Crystal	Space group	System	Method	Remark	Result
monoclinic AgAu2Sn6	C2/m, #12	-	DFT (LDA)	-	mean density of states in a window of roughly ±0.2 eV centred on EF 0.423 states/eV per atom
tetragonal BiErZr	P4/nmm, #129	external pressure of 1.5 GPa	DFT (r2SCAN)	doubtful	mean density of states in a window of roughly ±0.2 eV centred on EF 2.141 states/eV per atom
cubic CoRu2Sb	Fm-3m, #225	+3% isotropic strain within the (111) plane	hybrid DFT (HSE06)	-	mean density of states in a window of roughly ±0.2 eV centred on EF 0.291 states/eV per atom; spin polarization around the Fermi energy 46.24 %; largest local magnetic moment (spin contribution) 2.262 Bohr magnetons
monoclinic PtTe4Ti	P2/m, #10	-	r²SCAN+D3(BJ)	-	mean density of states in a window of roughly ±0.2 eV centred on EF 0.515 states/eV per atom
tetragonal FeRh5	P4/mmm, #123	external pressure of 15 GPa	WC	not the ground state	mean density of states in a window of roughly ±0.2 eV centred on EF 1.210 states/eV per atom; spin polarization around the Fermi energy 5.46 %; largest local magnetic moment (spin contribution) 1.992 Bohr magnetons; magnetocrystalline anisotropy energy (positive for an easy axis) -0.040 meV atom⁻¹; K_MCA (> 0 for an easy axis) -0.515 MJ/m³; M_orb for the most magnetic atomic species 0.061 Bohr magnetons
cubic CrRh2Sn	Fm-3m, #225	-	DFT-PBEsol	-	mean density of states in a window of roughly ±0.2 eV centred on EF 0.732 states/eV per atom; mean Fermi speed 2.350 10⁵ m/s; spin polarization around the Fermi energy 62.62 %; largest local magnetic moment (spin contribution) 3.057 Bohr magnetons
tetragonal Au3Cd4	I4/mmm, #139	at the lattice parameters of Au3Ag4	DFT (r2SCAN)	-	mean density of states in a window of roughly ±0.2 eV centred on EF 0.241 states/eV per atom
monoclinic Co3Ge3PdSi	Cm, #8	-2.4% biaxial strain in (100), no Poisson relaxation	DFT-PBEsol	-	mean density of states in a window of roughly ±0.2 eV centred on EF 0.484 states/eV per atom; energy relative to the unstrained structure 19.45 meV atom⁻¹; mean biaxial stress (tension positive) -10.51 GPa
cubic LiPt2	Fd-3m, #227	-	DFT (LDA)	doubtful	mean density of states in a window of roughly ±0.2 eV centred on EF 0.372 states/eV per atom
tetragonal Cs2I6InY	P4/mmm, #123	-	vdW-DF-cx	-	mean density of states in a window of roughly ±0.2 eV centred on EF 0.105 states/eV per atom
tetragonal Fe6Ni2PdPt	P4mm, #99	-3% isotropic strain within the (001) plane	HISS	doubtful: the run may have ended in a false, metastable or unconverged electronic or spin state	mean density of states in a window of roughly ±0.2 eV centred on EF 0.354 states/eV per atom; spin polarization around the Fermi energy -43.37 %
Zr2Si	I4/mcm	-	DFT (r2SCAN)	-	mean density of states in a window of roughly ±0.2 eV centred on EF 0.463 states/eV per atom
rhombohedral ordered Nb0.5Ta0.5CrC2	R-3m, #166	-	HLE17	-	mean density of states in a window of roughly ±0.2 eV centred on EF 0.334 states/eV per atom; spin polarization around the Fermi energy 28.94 %; largest local magnetic moment (spin contribution) 2.745 Bohr magnetons
Au5Sn	R32	-1.5% biaxial strain in the (11-20) plane	OFR2	-	mean density of states in a window of roughly ±0.2 eV centred on EF 0.289 states/eV per atom
RuCoAg2Al6	P3m1	-3.6% biaxial strain in the (10-10) plane, other dimensions held	hybrid DFT (HSE06)	-	mean density of states in a window of roughly ±0.2 eV centred on EF 0.264 states/eV per atom; energy relative to the unstrained structure 42.66 meV atom⁻¹; mean biaxial stress (tension positive) -13.06 GPa
Si5CSn4	R3m	-0.5% biaxial strain in the (11-20) plane	optPBE-vdW	-	mean density of states in a window of roughly ±0.2 eV centred on EF 0.075 states/eV per atom